compound & space group & system & method & remark & result & experimental value \\
\hline
Mg$_{3}$Co$_{7}$Pt$_{3}$Au$_{13}$O$_{26}$ & R3 & temperature: 300, grain: 50 & Boltzmann equation in PET-MAD, on a structure that the potential relaxed and DFT didn't & - & MLIP-BTE ratio of four-phonon to total scattering for heat-conducting modes at T = 300 K 7.2 %; MLIP-BTE mean free path Λ$_{50}$ at 50% thermal conductivity accumulation at 300 K 125.5 nm; 300 K lattice thermal conductivity (LTC) along a from the Peierls–Boltzmann equation using a machine-learned potential 12.19 W/mK; lattice thermal conductivity along the b axis at 300 K from the Boltzmann transport equation with a machine-learning potential 12.19 W/mK; c-axis lattice thermal conductivity at 300 K from the Boltzmann transport equation with a machine-learned potential 17.95 W/mK; direction-averaged κ$_{L}$ for 50 nm grains at 300 K from the phonon BTE with an MLIP 5.12 W/mK & - \\
ordered Na$_{2.75}$Li$_{0.25}$AlF$_{6}$ & R-3 & - & r2SCAN meta-GGA & without LO-TO splitting & maximum zone-center phonon frequency (no LO-TO splitting) 647 cm^-1 & - \\
Si$_{2}$Te$_{3}$ & R-3m & - & r2SCAN+D4 & - & mass per unit volume 5.55 g/cm3; formation energy ΔE$_{cp}$ relative to the most competing phases 172 meV atom⁻¹; electronic DOS g(E$_{F}$) 0.47 per eV per atom & Si2Te3 (hexagonal, P-31c): density 4.53 g/cm³ (X-ray) \\
Ba$_{2}$LaAu$_{2}$Zn & P4/mmm & - & r2SCAN meta-GGA & - & magnetic moment per atom 0.0 μB per atom & - \\